Crystal  Space group  System  Functional  Remark  Result
In-Ga-Zn oxide (amorphous, 1:3:2 metal atomic ratio)  -  O atom (neighbours Ga at 1.86 Å (which has 5 O), In at 2.03 Å (5 O), In at 2.20 Å (6 O)), no defects, quench #5, broadening = 1 eV, energy calibrated to expt. ZnO peak  r²SCAN with half a core hole  such values missed their lab check; a learned potential made the glass  photon energy at which the O K-edge absorption cross section first reaches 0.25 Mb 531.51 eV; centre of gravity of the oxygen K-edge X-ray absorption spectrum over 528–548 eV 539.06 eV; 1st peak energy in O K-XANES (of 4 peaks) 534.2 eV; O K-edge absorption peak energy (2nd of 4 peaks) 538.7 eV; E$_{peak}$ (O K-edge absorption, peak 3 of 4) 540.8 eV; O K-edge XAS peak position (4th of 4 peaks) 547.3 eV
amorphous-phase ZrF$_4$  -  reaction Zr* + 4 F* + Zn(C2H5)2(g) → Zr vacancy + ZrF3(C2H5)(g) + ZnF(C2H5)(g) at a top Zr atom (originally bonded to 6 F), cell area 1.39 nm²  HSE06-D3(BJ)//r²SCAN+rVV10  r2SCAN+rVV10 missed its lab check on which materials etch; one site of one small amorphous model  overall reaction energy, normalized per atom removed 3.84 eV
tantalum at the Σ5 (001) twist grain boundary in face-centered cubic copper  -  preferred segregation site, areal solute density 1/0.64 nm⁻²  r2SCAN  -  minimum Ta-Cu distance from the solute 2.65 angstrom; Bader charge of solute Ta 1.22 e; Hirshfeld magnetic moment on the Ta solute atom 0.00 Bohr magnetons; Voronoi atomic volume of segregated Ta 13.8 Å³
HfO$_2$ (hafnium dioxide)  Pca2$_1$, no. 29  Ta$_{\mathrm{Hf}}$–Zr$_{\mathrm{Hf}}$ center, charge 0, spin 1/2, about C1 symmetry, nucleus: Ta with 7 O at 2.02 to 2.26 Å, part of the defect and with the most spin  HSE06  transition-metal guests' couplings missed their lab check; much of the isotropic part may be the PAW potential's error; the PAW potential made test molecules' isotropic parts too large; the electron may be partly the host's own; the orbital term is left out, and may be large; the isotropic part lacks core polarization; in a test radical the isotropic part was over 25% off the all-electron value  Fermi contact term of the ¹⁸¹Ta hyperfine coupling -474 MHz
first transition state in the aqueous cleavage of the Si-O bond of SiH3-OH by OH⁻  -  3 further explicit waters, etchant at 1 mol/L, associative path; at this point: Si-O forms  B3LYP-D4/C-PCM  -  r(Si–O_leaving) 1.674 angstrom; imaginary frequency magnitude 147 1/cm; r(Si–O, forming) 2.471 angstrom; attack angle relative to the bond to the leaving group 78 degrees
polar orthorhombic (Pca21) Hf$_{0.5}$Zr$_{0.5}$O$_2$ with Ca on 6.25% of the cation sites and compensating vacancies on 3.12% of the O sites  -  Hf$_{15}$Zr$_{15}$Ca$_2$O$_{62}$ SQS (one configuration), (111) film strained biaxially by +2%, collective polarization reversal, anions crossing the cation planes, Pbcm-mediated  r²SCAN+rVV10  -  mean displacement of the anion sublattice relative to the cation sublattice 0.753 angstrom; average effective charge carried by an anion during switching -1.99 e
SiMe2(NMe2)2 adsorbed on bare TiN(111), ending in Ti  -  1.08 intact molecules per nm²  rev-vdW-DF2  at best metastable, as a reacted form is lower in r2SCAN+rVV10  minimum N-Ti distance between adsorbate N and surface Ti 2.37 angstrom
the reaction Al(CH3)2ClF* → Al(CH3)2F* + Cl* on Al-terminated D023-ZrAl3(110)  -  -  rev-vdW-DF2  the barrier may be too low, as DFT didn't follow the whole path  aluminum-chlorine distance in the activated complex (bond being broken) 2.94 angstrom; ν‡ (magnitude of the imaginary frequency, fixed slab) 35 1/cm; Q$_{ads}$^TS (Bader, net) -1.11 e; ZPE difference between transition state and initial state -0.01 eV
hydroxylated rutile SnO$_2$(110) with 4.7 terminal OH and 4.7 bridging OH per nm²  -  reaction O-H* + SnMe4 → O-SnMe3* + CH4 (first ligand exchange), surface supercell of 1.29 nm²  ωB97M-V//r²SCAN+rVV10  r2SCAN+rVV10 missed its lab check on barriers; sensitive to the slab's thickness  transition-state energy relative to the adsorbed state 1.38 eV; apparent barrier referenced to separated reactants 0.89 eV; reverse activation barrier measured from the adsorbed final state 2.24 eV; effective energy barrier including the desorption step (largest climb from any state to any later state) 1.38 eV
ZrSiO$_4$ (zirconium orthosilicate)  I4$_1$/amd, no. 141  F$_{\mathrm{O}}$–N$_{\mathrm{O}}$ center, charge +1, spin 1/2, about Cs symmetry, nucleus: O with 1 Si at 1.62 Å and 2 Zr at 2.13 to 2.28 Å, 2.85 Å from the atom with the most spin, mean of 2 alike  DD-PBE0 on HSE06 geometries  -  ¹⁷O isotropic hyperfine coupling constant -2.06 MHz; axial component of the ¹⁷O hyperfine tensor, (A∥ − A$_{iso}$)/2 -2.39 MHz; nuclear quadrupole coupling constant of ¹⁷O -2.81 MHz; net spin within the atom's Voronoi cell 0.012 electrons
Si$_4$O$_5$N$_2$ film on the Si(001) substrate  -  Si atom (bonded to 2 O at 1.63 Å and 2 Si at 2.32 to 2.36 Å; bonded to the added O; 1.1 Å into the Si from the interface) at a regular Si-Si bond with added O (charge 0; 0.9 Å into the Si from the interface) in a stack  HSE06 ΔSCF  atoms' shifts narrowly missed their lab check; one small model of the interface; the frozen core made Si's shifts 12% too large in test molecules  Si 2p chemical shift relative to the same atom in the absence of the defect 0.57 eV
bilayer of ZrSSe (S-Zr-Se from the bottom) on GaSe sliding from AbbA BaC to AbbA CbA stacking  -  sites labeled bottom to top, uppercase for anions and lowercase for cations, strained to the same lattice parameter  r²SCAN+rVV10  not checked against measurements  lattice parameter 3.742 angstrom; biaxial lattice strain on GaSe -0.22 %; biaxial strain imposed on the ZrSSe (S-Zr-Se from the bottom) layer 0.25 %; absolute electrostatic potential step across an isolated ZrSSe layer on this lattice 0.076 V; change in the potential step ΔV = V(vacuum above) − V(vacuum below) 15.2 mV; 2D ferroelectric polarization (half the magnitude of the out-of-plane dipole change per area on switching) 0.067 pC/m